compound & symmetry & case & theory & result \\
\hline
CuAuS4 & P21/m & - & r2SCAN meta-GGA & closest S–S contact distance 2.09 Å; nearest-neighbour bond length d(Cu–S) 2.30 Å; nearest-neighbour bond length d(Au–S) 2.37 Å \\
potassium iron molybdenum oxide (KFeMo2O8) & P-3m1 & - & r2SCAN+U & K0 40 GPa \\
AgRe4O8F13 & C2 & - & r2SCAN+rVV10 & number of 2p electrons per fluorine atom in filled states 5.5; fluorine 2p band centre (filled states only, valence band top at zero) -3.93 eV \\
intermetallic BaMn2Sn2 & I4/mmm & - & r2SCAN meta-GGA & formation energy -0.44 eV per atom \\
nickel zirconium silicide (Ni2ZrSi) & P6_3/mmc & - & r2SCAN meta-GGA & mean Ni spin magnetic moment including the spin polarization it induces 0.12 Bohr magnetons \\
AgHg2BSe4 & I-4 & - & r2SCAN+rVV10 & number of 4d electrons per silver atom in filled states 9.8; silver 4d band centre (filled states only, valence band top at zero) -3.47 eV; number of 5d electrons per mercury atom in filled states 10; mercury 5d band centre (filled states only, valence band top at zero) -6.88 eV; number of 2p electrons per boron atom in filled states 2.3; number of 4p electrons per selenium atom in filled states 4.6 \\
Na6AuF12 & P-1 & - & r2SCAN meta-GGA & average partial charge on sodium by Bader partitioning 0.90 e; average partial charge on gold by Bader partitioning 2.20 e; average partial charge on fluorine by Bader partitioning -0.64 e \\
lithium cerium uranium nitride (Li6CeU2N6) & P-3 & - & r2SCAN meta-GGA & average partial charge on lithium by Bader partitioning 0.85 e; average partial charge on cerium by Bader partitioning 1.82 e; average partial charge on uranium by Bader partitioning 2.21 e; average partial charge on nitrogen by Bader partitioning -1.89 e \\
Sr2SnGeN & P2_1/m & - & r2SCAN+rVV10 & number of 4p electrons per germanium atom in filled states 2.7; occupied Ge 4p band centre relative to EF -3.54 eV; number of 2p electrons per nitrogen atom in filled states 4.5; occupied N 2p band centre relative to EF -3.21 eV \\
SrZrSe3 (strontium zirconium selenide) & Pnma & - & r2SCAN+rVV10 & number of 4d electrons per zirconium atom in filled states 2.6; number of 4p electrons per selenium atom in filled states 4.9; selenium 4p band centre (filled states only, valence band top at zero) -2.60 eV \\
Pr4Mg5Ge6 & Cmc21 & - & r2SCAN meta-GGA & elastic constant C11 131 GPa; elastic constant C12 39.0 GPa; elastic constant C13 33.0 GPa; elastic constant C22 122 GPa; elastic constant C23 25.7 GPa; elastic constant C33 124 GPa \\
La2SnO2Se3 & Pnma & 119Sn Mössbauer spectroscopy & r2SCAN meta-GGA & Sn IS vs. CaSnO3 or SnO2 1.63 mm/s; quadrupole splitting ΔEQ of Sn 1.14 mm/s; electric field gradient Vzz at Sn -13.0 ×10²¹ V/m²; EFG asymmetry (Sn) 0.57 \\
intermetallic FeCo6Ga5 & Cmmm & - & r2SCAN meta-GGA & ⟨V_Bader⟩(Fe) 10.6 Å³; ⟨V_Bader⟩(Co) 11.9 Å³; ⟨V_Bader⟩(Ga) 11.5 Å³ \\
scandium ruthenium rhodium carbide (ScRu2RhC) & P4/mmm & - & r2SCAN meta-GGA & ⟨V_Bader⟩(Sc) 9.9 Å³; ⟨V_Bader⟩(Ru) 16.5 Å³; ⟨V_Bader⟩(Rh) 16.4 Å³; ⟨V_Bader⟩(C) 7.4 Å³ \\
neodymium manganese vanadium oxide (NdMn3V4O12) & R-3 & - & r2SCAN+U & number of 2p electrons per oxygen atom in filled states 5.0; oxygen 2p band centre (filled states only, valence band top at zero) -4.65 eV \\
calcium niobium selenide (CaNb4Se8) & C2/m & - & r2SCAN meta-GGA & number of 4d electrons per niobium atom in filled states 4.0; occupied Nb 4d band centre relative to EF -2.72 eV; number of 4p electrons per selenium atom in filled states 4.5; occupied Se 4p band centre relative to EF -3.05 eV \\
silver aluminum telluride (AgAl5Te8) & P-42m & - & r2SCAN+rVV10 & tellurium 5p band centre (filled states only, valence band top at zero) -2.97 eV \\
intermetallic Mn2Pd2Pt & Immm & - & r2SCAN meta-GGA & magnitude of e²qQ/h at the Pd site 36.6 MHz; highest ν_NQR(Pd) 10.8 MHz \\
intermetallic Ni3Rh4Ir2 & C2/m & - & r2SCAN meta-GGA & volume 12.9 Å3/atom \\
potassium thallium plutonium selenide (KTl3Pu2Se6) & C2/m & - & r2SCAN+rVV10 & me* 18.00 m₀ \\
PtF5 (platinum(V) fluoride) & P2_1/c & - & r2SCAN+rVV10 & Pt-5d N(EF) per eV per Pt atom 1.10; F-2p N(EF) per eV per F atom 0.32 \\
magnesium indium gallium oxide (MgInGaO4) & Imma & - & HSE06 hybrid DFT & calculated electronic band gap 3.68 eV \\
rubidium thallium indium fluoride (RbTl2In3F12) & R-3m & - & r2SCAN meta-GGA & me* 0.71 m₀ \\
cesium potassium osmium oxide (CsK2OsO4) & I-4m2 & - & r2SCAN meta-GGA & electron DOS mass mde 7.7 m₀; electron effective density of states (Nc) at 300 K 5.4e+20 cm^-3; E(next same-spin CB) − E(lowest CB) 0.21 eV; effective hole mass 37 m₀; hole DOS effective mass 21 m₀; effective density of states for holes at T = 300 K 2.5e+21 cm^-3 \\